Fm-3m Co2MnSi(111) on P63/mmc V2GaC(0001) by r2SCAN+rVV10 → interfacial work of separation 4.81 J m-2, smallest cross-interface atomic separation 2.07 Å, contact potential difference Φ(film) − Φ(substrate) -1.12 eV